Computed values

Q: What does PBEsol on HSE06 geometries give for F(O)-Sr(Hf) in o-hafnium dioxide (space group #29) (charge 0, spin 1/2, on the O site with 3 Hf at a mean 2.10 Å, about C1 symmetry, nucleus: O with 1 O at 2.07 Å and 4 Hf at 2.17 to 2.33 Å, 2.07 Å from the atom with the most spin) (remark: this charge is never the stable one; the electron may be partly the host's own)?
A: The isotropic hyperfine interaction with the oxygen-17 nucleus is -54.0 MHz, the anisotropic ¹⁷O hyperfine coupling constant b (A∥ = a + 2b) is -54.8 MHz, the oxygen-17 quadrupole coupling constant (QCC) is -5.01 MHz and the site spin magnetisation (Voronoi-cell integration) is 0.344 electrons.

Q: What does HSE06 give for Ga(Al)-V(O) in alpha-aluminium oxide (charge -1, spin 1/2, about C1 symmetry, nucleus: O with 3 Al at 1.75 to 1.85 Å, 2.56 Å from the atom with the most spin)?
A: The isotropic hyperfine interaction with the oxygen-17 nucleus is -99.6 MHz, the anisotropic ¹⁷O hyperfine coupling constant b (A∥ = a + 2b) is -11.3 MHz, the oxygen-17 quadrupole coupling constant (QCC) is 3.10 MHz, the EFG asymmetry parameter η is 0.36, the site spin magnetisation (Voronoi-cell integration) is 0.081 electrons and the s-orbital spin population in the atom's PAW sphere is 0.011 electrons.

Q: What does r2SCAN on HSE06 geometries give for the Ni(Zr) defect in monoclinic zirconium oxide (charge -2, spin 1, about C1 symmetry, nucleus: O with 2 Zr at 2.01 to 2.09 Å and 1 Ni at 2.11 Å, 2.11 Å from the atom with the most spin) (remark: in a test radical the isotropic part was over 25% off the all-electron value)?
A: The isotropic hyperfine interaction with the oxygen-17 nucleus is -21.5 MHz and the anisotropic ¹⁷O hyperfine coupling constant b (A∥ = a + 2b) is -4.10 MHz.